First-principles data

1. TaNbVN3 (space group P3m1), -1% strain applied along the [1-100] axis: DFT-LDA mean lateral strain ε_lat 0.225 %
2. TaNbS4 (space group P-3m1), -1.2% strain applied along the [1-100] axis: PBE+D3(BJ) mean lateral strain ε_lat 0.206 %